Q: What does scalar-relativistic r2SCAN give for a two-atom system of uncharged Si and Ar in free space (best candidate found for the electronic ground state)?
A: The energy of the next electron configuration found above the lowest (0.15 Å apart) is 0.04 eV, the energy of the next electron configuration found above the lowest (0.4 Å apart) is 0.72 eV, the energy of the next electron configuration found above the lowest (0.45 Å apart) is 0.68 eV, the energy of the next electron configuration found above the lowest (0.5 Å apart) is 0.99 eV, the energy of the next electron configuration found above the lowest (0.6 Å apart) is 0.85 eV and the energy of the next electron configuration found above the lowest (0.7 Å apart) is 0.73 eV.

Task: estimate the r2SCAN on HSE06 geometries result for a nickel-on-hafnium substitution (NiHf) in monoclinic hafnia (charge -2, spin 1, about C1 symmetry, nucleus: O with 3 Hf at 2.10 to 2.19 Å and 1 Ni at 2.20 Å, 2.2 Å from the atom with the most spin).
Answer: quadrupole coupling eQVzz/h of ¹⁷O -1.28 MHz and net spin on the atom (in its Voronoi cell) 0.033 electrons

Q: What does r2SCAN with half a core hole give for an O atom (of a hydroxyl; neighbours Zn at 1.93 Å (which has 4 O), In at 2.08 Å (6 O); H at 0.986 Å; 0.99 Å from the defect) at interstitial H (charge +1; as a hydroxyl; nearest metals Zn at 2.5 Å, In at 2.6 Å, Ga at 3.0 Å, In at 3.0 Å and In at 3.2 Å) in InGaZnO₄ in the amorphous phase (1 eV smearing, energy calibration from the experimental ZnO peak position) (remark: not checked against measurements; a learned potential made the glass; includes a lasting rearrangement of the glass)?
A: The peak cross-section of the O K-edge absorption (the only peak) is 1.44 Mb.

Q: What does rev-vdW-DF2 give for Si-terminated hexagonal MoSi₂(10-11) with an adsorbed layer of NH₃ (1.07 nm² surface supercell) (remark: at best metastable in rev-vdW-DF2)?
A: The work function (3.7 per nm²) is 2.44 eV and the mean Bader charge per adsorbate (3.7 per nm²) is -0.08 e.